When Tc3Ta on a-ZrO2 is calculated with r²SCAN (remark: a learned potential made the glass), the metal work function after separation from the dielectric is 4.189 eV and the unrelaxed W_ad is 2.853 J/m².